Simulation summary

formula, case, theory, remark, result
gaseous Cu(MeCp)2, name: bis(methylcyclopentadienyl)copper, r2SCAN-D4//ωB97X-D3(BJ), not checked against measurements; a ground state's spin is unsure, adiabatic ionization energy 6.27 eV
gaseous Cr(CO)4(NMe3), name: tetracarbonyl(trimethylamine)chromium, ωB97M-V//ωB97X-D3(BJ), not checked against measurements; far from the other functionals; the double hybrid and the other functionals disagree; a ground state's spin is unsure, adiabatic ionization energy 6.32 eV
gaseous Sc(OH)(OEt), name: ethoxo(hydroxo)scandium, ωB97M-V//ωB97X-D3(BJ), not checked against measurements, adiabatic ionization energy 5.75 eV
gaseous MnCp(CO)(SMe2), name: carbonyl(cyclopentadienyl)(dimethyl sulfide)manganese, B2GP-PLYP-D3(BJ)//ωB97X-D3(BJ), not checked against measurements; spin-contaminated; a ground state's spin is unsure, adiabatic ionization energy 5.28 eV; adiabatic electron affinity (the anion is in loosely held pieces) 0.06 eV